* clean (111) surface of bixbyite In2O3, top In atom (originally bonded to 5 O) carrying 3 Cl and 2 N2H4 (the surface has 3 H on its O atoms), 1.78 nm^2 surface supercell: r2SCAN+rVV10 (remark: a state may be metastable) Bader charge of the In atom 1.77 e, total net charge on the ligands (Bader) -1.71 e, displacement of the In atom away from the surface 2.62 angstrom, d_min(In–surface) 2.18 angstrom, number of unbroken bonds between the In atom and the surface 1